freestanding (101)-oriented tetragonal HfO₂ (P42/nmc) thin film with a thickness of 6 cation layers, indexed on a 3.6 × 3.6 × 5.2 Å cell, with 2 H2O taken up on each face, doped with 2 Al for Hf and 1 O vacancy per 45 Å² cell, dopants in the outermost cation layer at the face with the lower vacuum level before doping; PBEsol on r²SCAN+rVV10 geometries (remark: not checked against measurements; includes the doped film's leaving its phase); solution energy relative to corundum and monoclinic HfO₂: 0.107 eV per Al
6-cation-layer rutile (P42/mnm) GeO₂(110) slab in vacuum, Al-doped on Ge sites in a 2×1 cell, 2 Al and 1 O vacancy per 36 Å² cell, bare, dopants in the outermost cation layer; LDA on r²SCAN+rVV10 geometries (remark: not checked against measurements); solution energy (taking up corundum and giving off rutile GeO2): 0.295 eV per Al; ΔE_vac(doped) − ΔE_vac(undoped) with ΔE_vac taken as dopant-side face minus far face: -0.67 eV
a free-standing (110) film of 6 cation layers cut from rutile (P42/mnm) SnO2, 2×1 cell, bare, doped with 2 Al for Sn and 1 O vacancy per 43 Å² cell, dopants in the second cation layer; PBEsol on r²SCAN+rVV10 geometries (remark: not checked against measurements); solution energy (taking up corundum and giving off rutile SnO2): 1.064 eV per Al; ΔE_vac(doped) − ΔE_vac(undoped) with ΔE_vac taken as dopant-side face minus far face: 0.06 eV